Simulation summary

Compound; Symmetry; Case; Method; Calculated band gap Eg [eV]
BaSrAu4Ag2Zn4; C2/m; at 3 GPa; r²SCAN; 0.0
trigonal YScCu₂Ga₂; P3̄m1; pressure: 3 GPa; HSEsol; 0.0
trigonal MgScTi; P3m1; -; HSE12; 0.0
Pb3SSe2; C2/c; -; HSE06; 0.8